Calculated properties

According to r2SCAN+rVV10, a free-standing (111) film of 5 cation layers cut from non-polar orthorhombic (Pbcn) HfO2 (indexed on a 4.9 × 5.7 × 5.2 Å cell, with 1 HF taken up on each face per 48 Å² cell) (remark: not checked against measurements) has a diagonal component of the surface stress tensor along the 7.15 Å cell edge (tension positive) of 1.36 N/m, a surface stress ⊥ 7.15 Å cell edge (+ tensile, − compressive) of 1.45 N/m and an absolute in-plane shear surface stress parallel to the 7.15 Å cell edge of 0.74 N/m.